Relaxed structures from a DFT study of the etch step (*O)3Si(OSi(CH3)3) + HF(g) + HF(g) → (*O)3SiF + HF(g) + Si(CH3)3(OH)(g) (HF replacing OSi(CH3)3, with a second HF as the proton's relay) on amorphous SiO2 with 2.1 OSiMe3 and 2.1 OH per nm²

They can include metastable forms, forms that only their symmetry keeps from distorting, and reference structures, such as a clean host or a free molecule. Many lattices were held, and may come from another functional. Learned potentials proposed many of the starting structures, and made any amorphous part.

A slab (9 C, 2 F, 38 H, 60 O and 32 Si atoms), relaxed in r2SCAN+rVV10 with the first 34 atoms held:
141
Lattice="12.0481 0 0 -0.1842 12.0409 0 0 0 30" pbc="T T F"
H 6.495 8.504 6
H 1.397 2.37 6.221
H 5.891 4.253 6.189
H 11.44 11.547 6.235
O 0.269 11.591 6.618
O 0.771 2.226 6.933
O 8.161 3.645 7.092
H 10.633 4.226 7.212
Si 6.606 3.958 7.436
Si 6.571 8.685 7.449
Si 0.771 0.764 7.654
O 7.192 10.182 7.744
H 2.94 4.14 7.884
Si 9.444 3.98 8.027
O 5.941 2.668 8.148
O 7.549 7.546 8.092
O 5.076 8.57 8.086
O 2.237 0.405 8.21
O 6.488 5.182 8.481
O 9.145 0.083 8.704
O 11.695 0.874 8.784
O 9.067 5.368 8.81
O 3.884 10.753 8.875
O 9.703 2.679 8.951
Si 7.654 6.183 8.968
Si 7.948 10.878 9.001
Si 3.326 0.06 9.346
Si 10.2 1.178 9.301
Si 4.285 9.267 9.312
O 8.806 9.659 9.647
O 2.968 8.441 9.835
O 6.863 11.426 10.101
O 5.329 9.28 10.562
O 2.308 11.819 10.685
Si 3.01 4.297 9.332
O 2.974 5.892 9.481
O 4.471 1.17 9.667
Si 5.368 2.523 9.671
O 4.387 3.759 9.987
O 1.812 3.578 10.158
O 7.363 6.421 10.551
Si 2.832 7.026 10.592
O 6.539 2.65 10.807
O 10.352 1.086 10.9
Si 9.204 9.486 11.21
O 1.398 6.792 11.33
O 10.696 10.024 11.431
O 11.752 3.264 11.573
O 4.126 7.03 11.586
Si 1.319 3.307 11.68
O 9.03 7.981 11.739
Si 7.11 11.495 11.699
O 9.076 3.166 11.785
Si 10.48 2.338 11.932
Si 4.971 8.395 11.909
O 7.946 0.873 12.036
Si 7.628 2.453 12
Si 7.69 7.087 11.992
Si 2.029 0.296 12.139
O 8.194 10.381 12.102
O 1.994 1.926 12.233
O 0.342 11.824 12.347
O 6.418 7.995 12.48
O 1.727 4.565 12.655
Si 11.462 10.58 12.734
O 5.85 11.32 12.702
Si 1.182 6.097 12.792
O 3.977 9.252 12.854
O 7.994 6.096 13.22
O 0.334 9.33 13.192
O 2.778 11.634 13.269
O 10.803 1.732 13.383
O 7.157 2.786 13.519
O 11.743 6.054 13.47
O 1.953 7.167 13.764
Si 3.382 10.284 13.947
O 10.409 11.149 13.85
Si 1.162 8.498 14.302
Si 5.945 11.32 14.349
Si 10.351 0.626 14.454
H 8.069 10.708 14.588
O 8.767 0.862 14.732
F 9.573 3.767 14.653
Si 7.452 1.827 14.813
Si 8.136 6.458 14.826
O 6.208 0.788 14.887
O 2.275 9.521 14.869
O 7.192 10.404 14.855
O 4.587 10.691 14.934
Si 11.311 6.529 14.984
H 7.368 8.674 14.974
O 9.741 6.682 15.102
O 7.328 7.758 15.287
O 0.039 7.941 15.334
H 9.809 3.647 15.575
H 7.707 4.4 15.673
O 11.192 0.769 15.806
O 7.499 5.337 15.777
H 2.944 5.704 15.971
O 11.894 5.512 16.146
O 7.47 2.676 16.174
H 10.413 9.75 16.354
H 4.375 2.649 16.461
H 2.664 7.378 16.473
H 4.97 4.297 16.741
H 10.996 4.471 16.666
C 2.604 6.336 16.795
H 1.245 10.906 16.753
H 9.017 10.668 16.945
F 10.359 3.777 16.966
C 10.07 10.434 17.137
C 4.881 3.3 17.182
Si 11.109 11.978 17.248
Si 0.935 5.84 17.429
H 1.648 0.451 17.5
C 0.855 11.582 17.52
H 5.868 0.268 17.559
Si 6.571 2.649 17.596
H 3.322 6.215 17.613
H 1.308 3.4 17.668
H 0.098 8.105 17.974
H 4.248 3.373 18.072
H 10.105 9.887 18.085
C 6.486 0.892 18.21
H 7.478 0.433 18.274
H 9.642 1.409 18.327
C 1.051 4.225 18.339
H 7.527 4.766 18.384
C 0.166 7.15 18.499
H 1.007 11.103 18.492
C 10.637 1.042 18.589
H 11.277 1.914 18.735
C 7.468 3.751 18.786
H 0.113 3.976 18.842
H 11.207 6.861 18.814
H 8.488 3.401 18.964
H 1.832 4.29 19.104
H 6.048 0.862 19.212
H 0.767 7.301 19.402
H 10.564 0.505 19.54
H 6.949 3.788 19.749

A slab (9 C, 2 F, 38 H, 60 O and 32 Si atoms), relaxed in r2SCAN+rVV10 with the first 34 atoms held:
141
Lattice="12.0481 0 0 -0.1842 12.0409 0 0 0 30" pbc="T T F"
H 6.495 8.504 6
H 1.397 2.37 6.221
H 5.891 4.253 6.189
H 11.44 11.547 6.235
O 0.269 11.591 6.618
O 0.771 2.226 6.933
O 8.161 3.645 7.092
H 10.633 4.226 7.212
Si 6.606 3.958 7.436
Si 6.571 8.685 7.449
Si 0.771 0.764 7.654
O 7.192 10.182 7.744
H 2.94 4.14 7.884
Si 9.444 3.98 8.027
O 5.941 2.668 8.148
O 7.549 7.546 8.092
O 5.076 8.57 8.086
O 2.237 0.405 8.21
O 6.488 5.182 8.481
O 9.145 0.083 8.704
O 11.695 0.874 8.784
O 9.067 5.368 8.81
O 3.884 10.753 8.875
O 9.703 2.679 8.951
Si 7.654 6.183 8.968
Si 7.948 10.878 9.001
Si 3.326 0.06 9.346
Si 10.2 1.178 9.301
Si 4.285 9.267 9.312
O 8.806 9.659 9.647
O 2.968 8.441 9.835
O 6.863 11.426 10.101
O 5.329 9.28 10.562
O 2.308 11.819 10.685
Si 3.024 4.294 9.325
O 3.059 5.893 9.413
O 4.476 1.159 9.661
Si 5.366 2.512 9.667
O 4.39 3.743 9.995
O 1.817 3.601 10.16
O 7.345 6.41 10.549
Si 2.872 7.004 10.539
O 6.533 2.615 10.806
O 10.326 1.089 10.906
O 1.421 6.745 11.207
Si 9.195 9.473 11.215
O 11.742 3.247 11.546
O 4.153 7.008 11.55
O 10.674 10.02 11.478
Si 1.309 3.307 11.676
O 9.008 7.966 11.732
Si 7.092 11.479 11.7
O 9.043 3.172 11.763
Si 10.455 2.357 11.922
Si 4.959 8.386 11.902
Si 7.613 2.439 12.002
Si 7.667 7.079 11.985
Si 2 0.276 12.142
O 7.917 0.854 12.096
O 8.169 10.358 12.106
O 1.972 1.912 12.227
O 0.309 11.813 12.368
O 6.407 7.993 12.487
O 1.697 4.571 12.647
Si 1.182 6.13 12.692
O 5.819 11.27 12.677
O 3.952 9.228 12.842
Si 11.405 10.593 12.8
O 7.954 6.077 13.221
O 11.731 6.244 13.254
O 0.213 9.344 13.347
O 2.731 11.586 13.275
O 10.701 1.822 13.415
O 7.144 2.806 13.52
O 1.999 7.184 13.638
O 10.314 11.232 13.85
Si 3.321 10.223 13.952
Si 1.11 8.392 14.316
Si 5.901 11.246 14.32
H 7.991 10.436 14.403
Si 10.292 0.699 14.489
F 10.545 4.77 14.641
O 6.173 0.722 14.84
Si 7.347 1.83 14.819
Si 11.151 6.311 14.829
Si 8.201 6.499 14.791
O 7.133 10.309 14.833
O 8.735 0.99 14.873
O 2.235 9.439 14.875
O 4.54 10.645 14.926
O 9.706 7.069 14.981
H 7.098 8.483 15.098
O 7.113 7.543 15.344
O 0.105 7.646 15.323
H 7.469 4.429 15.599
O 11.207 0.815 15.796
O 8.053 5.189 15.768
O 7.13 2.757 16.121
H 2.572 5.725 16.12
H 4.103 2.011 16.25
O 11.692 5.625 16.426
H 4.243 3.762 16.472
H 10.297 9.85 16.461
H 9.053 4.623 16.65
H 11.062 4.904 16.71
H 2.647 7.398 16.678
H 1.16 10.91 16.83
H 8.929 10.865 16.938
C 4.396 2.793 16.957
C 2.418 6.376 16.986
C 9.957 10.588 17.196
Si 11.251 0.043 17.269
F 9.731 4.242 17.277
H 1.618 0.459 17.549
Si 6.166 2.588 17.491
H 6.087 0.112 17.568
C 0.79 11.615 17.581
H 3.15 6.086 17.747
Si 0.706 6.185 17.674
H 3.72 2.741 17.817
H 0.098 8.575 17.802
C 6.461 0.904 18.222
H 9.7 1.708 18.225
H 6.57 4.926 18.189
H 9.922 10.086 18.168
H 7.525 0.724 18.404
H 1.027 3.836 18.384
C 10.64 1.25 18.545
C 0.007 7.709 18.458
C 6.691 3.94 18.647
H 0.911 11.149 18.565
H 11.353 2.065 18.695
H 10.995 7.571 18.695
C 0.629 4.744 18.848
H 7.743 3.832 18.926
H 5.942 0.812 19.182
H 11.651 4.539 19.168
H 0.533 7.923 19.394
H 10.476 0.763 19.512
H 6.091 3.917 19.562
H 1.223 4.947 19.744

A slab (9 C, 2 F, 38 H, 60 O and 32 Si atoms), relaxed in r2SCAN+rVV10 with the first 34 atoms held:
141
Lattice="12.0481 0 0 -0.1842 12.0409 0 0 0 30" pbc="T T F"
H 6.495 8.504 6
H 1.397 2.37 6.221
H 5.891 4.253 6.189
H 11.44 11.547 6.235
O 0.269 11.591 6.618
O 0.771 2.226 6.933
O 8.161 3.645 7.092
H 10.633 4.226 7.212
Si 6.606 3.958 7.436
Si 6.571 8.685 7.449
Si 0.771 0.764 7.654
O 7.192 10.182 7.744
H 2.94 4.14 7.884
Si 9.444 3.98 8.027
O 5.941 2.668 8.148
O 7.549 7.546 8.092
O 5.076 8.57 8.086
O 2.237 0.405 8.21
O 6.488 5.182 8.481
O 9.145 0.083 8.704
O 11.695 0.874 8.784
O 9.067 5.368 8.81
O 3.884 10.753 8.875
O 9.703 2.679 8.951
Si 7.654 6.183 8.968
Si 7.948 10.878 9.001
Si 3.326 0.06 9.346
Si 10.2 1.178 9.301
Si 4.285 9.267 9.312
O 8.806 9.659 9.647
O 2.968 8.441 9.835
O 6.863 11.426 10.101
O 5.329 9.28 10.562
O 2.308 11.819 10.685
Si 3.019 4.298 9.328
O 3.023 5.895 9.451
O 4.471 1.163 9.66
Si 5.362 2.514 9.665
O 4.387 3.749 9.991
O 1.812 3.601 10.156
O 7.326 6.422 10.538
Si 2.85 7.018 10.567
O 6.53 2.61 10.8
O 10.338 1.09 10.904
Si 9.202 9.474 11.215
O 1.399 6.782 11.255
O 11.731 3.274 11.53
O 10.68 10.017 11.5
O 4.132 7.025 11.576
O 9.037 3.18 11.75
Si 1.298 3.32 11.671
O 9.008 7.962 11.723
Si 7.105 11.482 11.702
Si 10.452 2.369 11.907
Si 4.961 8.397 11.91
Si 7.611 2.435 11.995
Si 7.664 7.08 11.971
Si 2.01 0.292 12.142
O 7.942 0.855 12.08
O 8.176 10.355 12.104
O 1.961 1.927 12.217
O 0.327 11.814 12.385
O 6.406 7.986 12.497
O 1.677 4.587 12.645
Si 1.159 6.137 12.732
O 5.849 11.277 12.7
O 3.964 9.252 12.848
Si 11.397 10.618 12.821
O 7.96 6.034 13.161
O 11.693 6.185 13.327
O 2.77 11.631 13.268
O 10.706 1.862 13.404
O 0.198 9.364 13.389
O 7.13 2.794 13.503
O 1.952 7.206 13.684
O 10.305 11.277 13.851
Si 3.367 10.277 13.952
Si 5.959 11.236 14.346
Si 1.156 8.475 14.355
H 8.022 10.357 14.426
Si 10.315 0.749 14.503
Si 8.255 6.374 14.738
Si 7.355 1.864 14.837
O 9.713 7.087 14.835
O 7.155 10.252 14.842
O 6.237 0.706 14.876
O 8.773 1.081 14.914
Si 11.232 6.587 14.859
O 2.276 9.511 14.88
O 4.579 10.666 14.936
H 4.441 4.101 15.191
H 7.044 8.242 15.192
H 4.007 2.39 15.359
O 7.116 7.297 15.396
O 0.157 7.77 15.417
O 8.418 5.005 15.59
H 7.751 4.286 15.667
F 11.405 5.274 15.71
O 11.282 0.878 15.758
C 4.246 3.302 15.914
O 7.079 2.835 16.097
H 3.355 3.593 16.481
H 10.924 9.919 16.685
H 9.102 4.874 17.005
H 1.802 5.965 16.973
H 9.372 10.714 16.981
H 1.513 11.574 17.016
Si 5.692 3.064 17.06
Si 11.402 0.281 17.312
C 10.411 10.644 17.324
H 6.119 5.482 17.413
H 5.307 0.665 17.527
H 1.614 1.219 17.553
C 1.173 0.225 17.683
H 1.28 8.952 17.691
H 1.045 4.685 17.926
F 9.434 4.779 17.904
C 6.043 4.591 18.046
C 1.521 5.668 17.988
O 10.989 7.041 17.999
C 5.499 1.559 18.126
H 10.412 6.264 18.074
H 9.454 1.54 18.157
H 10.384 10.208 18.327
C 10.512 1.467 18.429
H 10.929 2.475 18.358
H 6.976 4.5 18.609
H 2.443 5.561 18.571
H 6.393 1.384 18.731
C 1.163 8.611 18.723
H 1.184 11.942 18.71
H 4.655 1.684 18.812
H 5.232 4.766 18.76
Si 0.385 6.921 18.791
H 2.154 8.611 19.187
H 0.55 9.349 19.249
H 10.566 1.15 19.475
H 11.637 5.42 20.593
C 0.081 6.397 20.558
H 1.012 6.319 21.127
H 11.48 7.112 21.073

A slab (9 C, 2 F, 38 H, 60 O and 32 Si atoms), relaxed in r2SCAN+rVV10 with the first 34 atoms held:
141
Lattice="12.0481 0 0 -0.1842 12.0409 0 0 0 30" pbc="T T F"
H 6.495 8.504 6
H 1.397 2.37 6.221
H 5.891 4.253 6.189
H 11.44 11.547 6.235
O 0.269 11.591 6.618
O 0.771 2.226 6.933
O 8.161 3.645 7.092
H 10.633 4.226 7.212
Si 6.606 3.958 7.436
Si 6.571 8.685 7.449
Si 0.771 0.764 7.654
O 7.192 10.182 7.744
H 2.94 4.14 7.884
Si 9.444 3.98 8.027
O 5.941 2.668 8.148
O 7.549 7.546 8.092
O 5.076 8.57 8.086
O 2.237 0.405 8.21
O 6.488 5.182 8.481
O 9.145 0.083 8.704
O 11.695 0.874 8.784
O 9.067 5.368 8.81
O 3.884 10.753 8.875
O 9.703 2.679 8.951
Si 7.654 6.183 8.968
Si 7.948 10.878 9.001
Si 3.326 0.06 9.346
Si 10.2 1.178 9.301
Si 4.285 9.267 9.312
O 8.806 9.659 9.647
O 2.968 8.441 9.835
O 6.863 11.426 10.101
O 5.329 9.28 10.562
O 2.308 11.819 10.685
Si 3.011 4.294 9.33
O 3.008 5.89 9.458
O 4.474 1.161 9.66
Si 5.362 2.515 9.663
O 4.381 3.745 9.994
O 1.8 3.588 10.148
O 7.332 6.419 10.539
Si 2.843 7.02 10.571
O 6.546 2.618 10.78
O 10.344 1.092 10.909
Si 9.202 9.474 11.212
O 1.392 6.799 11.264
O 10.684 10.019 11.474
O 11.743 3.257 11.577
O 4.131 7.023 11.575
Si 1.311 3.319 11.674
O 9.01 7.963 11.725
Si 7.102 11.482 11.7
O 9.055 3.168 11.781
Si 10.465 2.346 11.944
Si 4.962 8.393 11.908
Si 7.615 2.436 11.983
Si 7.669 7.076 11.972
Si 2.014 0.296 12.141
O 7.941 0.855 12.072
O 8.172 10.352 12.102
O 1.987 1.932 12.22
O 0.323 11.834 12.376
O 6.407 7.978 12.495
O 1.71 4.599 12.623
Si 1.164 6.142 12.739
O 5.843 11.286 12.693
O 3.968 9.252 12.845
Si 11.4 10.624 12.792
O 7.972 6.03 13.164
O 2.77 11.629 13.263
O 11.713 6.154 13.357
O 0.217 9.383 13.359
O 10.715 1.834 13.451
O 7.097 2.805 13.476
O 1.954 7.215 13.689
O 10.28 11.264 13.804
Si 3.367 10.275 13.947
Si 1.15 8.49 14.349
Si 5.942 11.256 14.339
H 7.999 10.362 14.37
Si 10.255 0.702 14.511
H 4.387 3.425 14.512
H 5.309 4.918 14.749
Si 8.289 6.387 14.732
Si 7.31 1.879 14.812
O 9.75 7.072 14.836
O 7.153 10.29 14.834
O 6.18 0.734 14.858
O 8.711 1.072 14.866
H 1.809 3.596 14.878
Si 11.274 6.555 14.909
O 2.277 9.516 14.874
O 4.575 10.665 14.934
H 7.086 8.267 15.188
C 4.681 4.175 15.253
O 7.155 7.322 15.389
O 0.144 7.818 15.411
H 0.562 2.51 15.511
H 3.775 4.688 15.585
O 8.437 5.037 15.625
H 7.829 4.265 15.671
C 1.341 3.223 15.791
O 11.102 0.726 15.863
O 11.478 5.305 15.876
H 10.495 9.672 15.943
O 7.062 2.861 16.073
H 2.104 2.67 16.348
H 2.404 6.301 16.415
H 4.348 1.267 16.733
Si 5.577 3.43 16.702
H 9.051 10.347 16.718
H 1.279 11.045 16.726
Si 0.615 4.595 16.816
C 10.127 10.175 16.839
H 8.91 5.276 17.051
Si 11.006 11.768 17.214
C 1.892 5.869 17.28
C 4.683 1.998 17.473
H 6.385 5.631 17.52
C 0.768 11.541 17.557
H 1.44 0.467 17.721
H 10.254 9.467 17.664
H 1.417 6.683 17.833
H 2.655 5.419 17.925
H 3.804 2.361 18.016
C 6.005 4.709 17.968
F 9.134 5.465 17.982
H 10.946 3.359 18.07
H 5.321 1.482 18.196
H 10.257 6.558 18.177
H 9.345 0.946 18.326
C 11.852 3.909 18.332
F 10.956 7.19 18.268
H 5.107 4.969 18.537
H 0.924 10.93 18.45
C 10.321 0.555 18.634
H 6.755 4.346 18.677
H 0.484 3.218 18.842
H 11.577 4.696 19.038
H 10.893 1.377 19.064
H 9.961 11.862 19.427

A slab (9 C, 2 F, 38 H, 60 O and 32 Si atoms), relaxed in r2SCAN+rVV10 with the first 34 atoms held:
141
Lattice="12.0481 0 0 -0.1842 12.0409 0 0 0 30" pbc="T T F"
H 6.495 8.504 6
H 1.397 2.37 6.221
H 5.891 4.253 6.189
H 11.44 11.547 6.235
O 0.269 11.591 6.618
O 0.771 2.226 6.933
O 8.161 3.645 7.092
H 10.633 4.226 7.212
Si 6.606 3.958 7.436
Si 6.571 8.685 7.449
Si 0.771 0.764 7.654
O 7.192 10.182 7.744
H 2.94 4.14 7.884
Si 9.444 3.98 8.027
O 5.941 2.668 8.148
O 7.549 7.546 8.092
O 5.076 8.57 8.086
O 2.237 0.405 8.21
O 6.488 5.182 8.481
O 9.145 0.083 8.704
O 11.695 0.874 8.784
O 9.067 5.368 8.81
O 3.884 10.753 8.875
O 9.703 2.679 8.951
Si 7.654 6.183 8.968
Si 7.948 10.878 9.001
Si 3.326 0.06 9.346
Si 10.2 1.178 9.301
Si 4.285 9.267 9.312
O 8.806 9.659 9.647
O 2.968 8.441 9.835
O 6.863 11.426 10.101
O 5.329 9.28 10.562
O 2.308 11.819 10.685
Si 3.015 4.298 9.332
O 3.017 5.895 9.455
O 4.473 1.162 9.659
Si 5.363 2.514 9.664
O 4.385 3.746 9.993
O 1.806 3.606 10.163
O 7.332 6.43 10.536
Si 2.85 7.019 10.573
O 6.547 2.611 10.781
O 10.345 1.094 10.908
Si 9.207 9.48 11.211
O 1.405 6.785 11.278
O 10.682 10.042 11.471
O 11.746 3.258 11.575
O 4.138 7.023 11.576
Si 1.314 3.323 11.685
O 9.021 7.968 11.723
Si 7.104 11.479 11.7
O 9.052 3.168 11.776
Si 10.464 2.351 11.941
Si 4.967 8.395 11.909
Si 7.616 2.431 11.986
Si 7.676 7.085 11.968
Si 2.018 0.301 12.141
O 7.943 0.85 12.075
O 8.174 10.351 12.103
O 1.996 1.935 12.221
O 0.323 11.854 12.378
O 6.414 7.984 12.497
O 1.706 4.589 12.656
O 5.846 11.269 12.692
Si 1.169 6.133 12.754
O 3.963 9.248 12.841
Si 11.397 10.646 12.792
O 7.983 6.03 13.146
O 0.229 9.401 13.331
O 2.776 11.633 13.261
O 10.712 1.845 13.447
O 11.712 6.147 13.367
O 7.094 2.793 13.476
O 1.94 7.219 13.706
O 10.283 11.277 13.817
Si 3.372 10.278 13.943
Si 1.144 8.512 14.335
Si 5.956 11.231 14.339
H 8.003 10.323 14.356
Si 10.268 0.724 14.524
H 4.829 4.278 14.519
H 4.076 2.687 14.707
Si 8.294 6.327 14.728
Si 7.306 1.876 14.821
O 7.161 10.255 14.829
O 6.204 0.704 14.857
O 8.727 1.1 14.9
Si 11.286 6.566 14.908
O 9.746 7.025 14.856
O 2.275 9.526 14.871
O 4.582 10.65 14.933
C 4.344 3.607 15.237
H 7.061 8.176 15.194
O 7.151 7.236 15.406
O 0.105 7.875 15.392
O 8.435 4.922 15.528
H 3.416 4.091 15.553
H 7.691 4.287 15.656
O 11.162 0.743 15.843
O 11.577 5.367 15.921
O 6.972 2.861 16.058
H 10.533 9.67 16.155
H 9.414 4.095 16.406
H 2.506 6.143 16.368
H 1.692 3.133 16.5
H 1.312 10.992 16.636
Si 5.451 3.291 16.705
H 9.093 10.487 16.791
F 9.761 3.391 16.977
H 5.944 5.708 17.029
C 10.152 10.278 16.98
H 0.085 2.69 17.065
H 4.739 0.972 17.19
Si 11.112 11.856 17.232
C 0.945 3.326 17.276
Si 0.431 5.106 17.31
C 1.936 6.208 17.301
H 1.678 7.257 17.463
C 0.877 11.539 17.477
H 1.61 0.438 17.585
C 5.736 4.845 17.668
C 4.859 1.894 17.766
H 10.199 9.662 17.885
H 2.605 5.906 18.113
H 3.889 2.141 18.208
H 1.375 3.025 18.237
H 8.719 3.1 18.197
H 4.84 5.08 18.251
H 6.563 4.716 18.37
H 1.05 10.946 18.38
H 9.493 0.91 18.526
H 5.565 1.709 18.581
C 10.563 0.735 18.664
H 11.035 6.542 18.701
H 11.039 1.704 18.837
C 11.428 5.523 18.783
F 8.133 2.99 18.927
H 10.582 4.842 18.898
H 10.679 0.143 19.578
H -0.024 5.477 19.699

A slab (9 C, 2 F, 38 H, 60 O and 32 Si atoms), relaxed in r2SCAN+rVV10 with the first 34 atoms held:
141
Lattice="12.0481 0 0 -0.1842 12.0409 0 0 0 30" pbc="T T F"
H 6.495 8.504 6
H 1.397 2.37 6.221
H 5.891 4.253 6.189
H 11.44 11.547 6.235
O 0.269 11.591 6.618
O 0.771 2.226 6.933
O 8.161 3.645 7.092
H 10.633 4.226 7.212
Si 6.606 3.958 7.436
Si 6.571 8.685 7.449
Si 0.771 0.764 7.654
O 7.192 10.182 7.744
H 2.94 4.14 7.884
Si 9.444 3.98 8.027
O 5.941 2.668 8.148
O 7.549 7.546 8.092
O 5.076 8.57 8.086
O 2.237 0.405 8.21
O 6.488 5.182 8.481
O 9.145 0.083 8.704
O 11.695 0.874 8.784
O 9.067 5.368 8.81
O 3.884 10.753 8.875
O 9.703 2.679 8.951
Si 7.654 6.183 8.968
Si 7.948 10.878 9.001
Si 3.326 0.06 9.346
Si 10.2 1.178 9.301
Si 4.285 9.267 9.312
O 8.806 9.659 9.647
O 2.968 8.441 9.835
O 6.863 11.426 10.101
O 5.329 9.28 10.562
O 2.308 11.819 10.685
Si 3.005 4.292 9.332
O 2.979 5.887 9.476
O 4.473 1.164 9.661
Si 5.363 2.518 9.667
O 4.38 3.749 9.99
O 1.798 3.572 10.145
O 7.318 6.443 10.527
Si 2.84 7.025 10.584
O 6.542 2.624 10.792
O 10.352 1.098 10.908
Si 9.209 9.476 11.209
O 1.399 6.806 11.31
O 10.693 10.021 11.461
O 11.747 3.263 11.595
O 4.137 7.024 11.575
Si 1.317 3.311 11.675
O 9.017 7.966 11.717
Si 7.107 11.479 11.702
O 9.054 3.164 11.798
Si 4.969 8.395 11.911
Si 10.466 2.346 11.95
Si 7.611 2.433 11.999
Si 7.672 7.083 11.961
Si 2.023 0.293 12.143
O 7.945 0.854 12.061
O 8.185 10.356 12.103
O 1.991 1.927 12.226
O 0.336 11.826 12.379
O 6.413 7.983 12.504
O 1.747 4.584 12.621
O 5.857 11.273 12.705
Si 1.199 6.119 12.776
O 3.964 9.247 12.846
Si 11.418 10.609 12.781
O 7.981 6 13.103
O 0.245 9.356 13.313
O 2.785 11.633 13.264
O 10.73 1.812 13.447
O 11.764 6.066 13.443
O 7.089 2.774 13.496
O 1.969 7.199 13.735
O 10.313 11.234 13.817
Si 3.376 10.278 13.948
Si 1.16 8.497 14.344
H 7.995 10.296 14.377
Si 5.958 11.234 14.354
Si 10.275 0.679 14.506
H 4.463 3.509 14.663
Si 8.332 6.217 14.69
O 8.726 1.024 14.85
Si 7.331 1.848 14.829
O 9.731 7.057 14.781
O 6.194 0.708 14.88
H 1.768 3.729 14.909
H 5.376 5.006 14.931
Si 11.257 6.585 14.925
O 2.273 9.53 14.876
O 7.153 10.254 14.851
O 4.581 10.651 14.94
H 7.018 7.962 15.27
C 4.774 4.235 15.422
O 8.668 4.815 15.381
O 7.147 7.02 15.442
O 0.121 7.859 15.4
H 0.503 2.655 15.535
H 8.028 4.164 15.721
C 1.299 3.348 15.819
H 3.874 4.721 15.805
O 11.13 0.732 15.855
O 7.132 2.791 16.122
O 11.413 5.448 16.066
H 10.529 9.674 16.066
H 2.061 2.772 16.357
H 2.419 6.397 16.424
H 4.382 1.331 16.81
Si 5.713 3.426 16.808
H 9.054 10.378 16.751
H 1.277 11.08 16.841
Si 0.64 4.704 16.899
C 10.125 10.221 16.92
H 10.087 5.644 17.129
Si 10.997 11.83 17.245
C 1.921 5.986 17.307
C 4.754 2.028 17.566
H 6.867 5.459 17.623
C 0.749 11.607 17.641
H 1.423 0.535 17.785
F 9.577 6.007 17.85
H 10.23 9.57 17.794
H 2.695 5.546 17.946
H 1.461 6.811 17.858
H 3.893 2.419 18.12
C 6.292 4.645 18.074
H 9.332 1.093 18.25
H 10.988 3.503 18.217
H 5.367 1.462 18.274
C 11.918 4.031 18.444
C 10.279 0.677 18.61
H 5.437 5.094 18.59
H 10.588 7.045 18.6
H 0.876 11.024 18.558
H 6.921 4.163 18.829
H 0.546 3.32 18.929
F 11.269 7.587 18.962
H 10.86 1.489 19.05
H 11.694 4.824 19.163
H 9.86 12.008 19.409

A slab (9 C, 2 F, 38 H, 60 O and 32 Si atoms), relaxed in r2SCAN+rVV10 with the first 34 atoms held:
141
Lattice="12.0481 0 0 -0.1842 12.0409 0 0 0 30" pbc="T T F"
H 6.495 8.504 6
H 1.397 2.37 6.221
H 5.891 4.253 6.189
H 11.44 11.547 6.235
O 0.269 11.591 6.618
O 0.771 2.226 6.933
O 8.161 3.645 7.092
H 10.633 4.226 7.212
Si 6.606 3.958 7.436
Si 6.571 8.685 7.449
Si 0.771 0.764 7.654
O 7.192 10.182 7.744
H 2.94 4.14 7.884
Si 9.444 3.98 8.027
O 5.941 2.668 8.148
O 7.549 7.546 8.092
O 5.076 8.57 8.086
O 2.237 0.405 8.21
O 6.488 5.182 8.481
O 9.145 0.083 8.704
O 11.695 0.874 8.784
O 9.067 5.368 8.81
O 3.884 10.753 8.875
O 9.703 2.679 8.951
Si 7.654 6.183 8.968
Si 7.948 10.878 9.001
Si 3.326 0.06 9.346
Si 10.2 1.178 9.301
Si 4.285 9.267 9.312
O 8.806 9.659 9.647
O 2.968 8.441 9.835
O 6.863 11.426 10.101
O 5.329 9.28 10.562
O 2.308 11.819 10.685
Si 3.013 4.298 9.332
O 3.015 5.894 9.458
O 4.474 1.163 9.663
Si 5.366 2.516 9.671
O 4.383 3.746 9.991
O 1.803 3.608 10.166
O 7.321 6.433 10.533
Si 2.855 7.02 10.575
O 6.53 2.623 10.817
O 10.334 1.084 10.906
Si 9.205 9.467 11.208
O 1.415 6.792 11.284
O 10.694 10.002 11.442
O 11.733 3.248 11.566
O 4.142 7.024 11.577
Si 1.3 3.319 11.683
O 9.008 7.96 11.724
Si 7.107 11.475 11.701
O 9.047 3.161 11.794
Si 10.457 2.338 11.938
Si 4.965 8.399 11.911
Si 7.609 2.43 12.017
Si 7.662 7.077 11.972
Si 2.014 0.301 12.136
O 7.936 0.85 12.072
O 8.191 10.358 12.104
O 1.985 1.935 12.225
O 0.318 11.845 12.341
O 6.411 7.996 12.501
O 1.671 4.583 12.664
Si 11.439 10.599 12.744
O 5.852 11.264 12.7
Si 1.152 6.134 12.75
O 3.953 9.25 12.84
O 7.946 6.015 13.144
O 0.315 9.37 13.24
O 11.677 6.199 13.31
O 2.757 11.629 13.267
O 10.726 1.8 13.43
O 7.136 2.762 13.537
O 1.939 7.174 13.741
O 10.346 11.196 13.807
Si 3.359 10.276 13.945
Si 1.154 8.497 14.319
Si 5.951 11.219 14.347
H 7.976 10.267 14.359
Si 10.312 0.646 14.48
Si 8.262 6.315 14.732
O 8.76 0.948 14.848
Si 7.38 1.802 14.847
Si 11.214 6.624 14.838
O 9.687 7.107 14.79
O 7.136 10.218 14.835
O 6.221 0.685 14.891
O 2.273 9.513 14.881
O 4.567 10.656 14.933
H 7.004 8.147 15.178
O 0.057 7.914 15.348
O 7.104 7.213 15.413
O 8.52 4.972 15.557
H 4.466 3.938 15.68
H 7.912 4.227 15.686
O 11.213 0.712 15.8
O 11.51 5.405 15.828
H 1.882 3.509 15.976
O 7.241 2.722 16.155
H 5.46 5.268 16.299
H 10.407 9.7 16.328
H 0.446 2.61 16.473
C 4.944 4.344 16.578
C 1.163 3.371 16.791
H 2.27 6.459 16.832
H 8.968 10.619 16.805
H 1.185 10.839 16.894
H 4.628 1.13 17.036
C 10.003 10.387 17.078
Si 0.316 4.973 17.171
Si 6.1 3.104 17.339
H 4.149 4.611 17.282
Si 11.035 11.925 17.256
C 1.537 6.299 17.629
C 0.757 11.517 17.638
H 1.558 0.379 17.659
H 1.713 2.989 17.658
H 1.043 7.254 17.825
C 5.214 1.557 17.854
H 9.97 9.848 18.031
H 5.912 0.791 18.204
H 9.526 1.425 18.168
H 10.33 4.082 18.242
H 7.676 4.688 18.364
C 10.482 1.025 18.523
H 2.089 6.015 18.531
C 11.118 4.774 18.557
H 0.845 11.034 18.616
H 4.531 1.776 18.681
H 11.146 1.872 18.723
C 7.092 3.834 18.723
H 10.677 5.752 18.786
H 7.775 3.088 19.142
H 11.637 4.382 19.44
H 10.289 0.525 19.475
H 6.451 4.182 19.537
H 9.909 4.553 20.202
F 9.482 4.413 21.026
F 8.706 1.912 21.249
H 8.973 2.809 21.231
